Compound, System, Method, Shortest molybdenum-copper distance [Å], Bader charge on the molybdenum solute [e], Additional expansion perpendicular to the boundary plane vs. the clean boundary [Å]
Mo at the Σ9 (221)[1-10] symmetric tilt grain boundary in fcc Cu, "substituting for Cu, 2.61 solute atoms per nm²", DFT (r2SCAN), 2.44, 0.62, 0.07